## Mn2NiPd9Ga2 (space group Cm, monoclinic), two widely spaced dopants
r²SCAN results
DOS near EF (about ±0.4 eV): 0.572 states/eV per atom
degree of spin polarisation around EF: -28.31 %
total spin moment per cell: 19.25 Bohr magnetons
largest atomic spin magnetic moment: 4.246 Bohr magnetons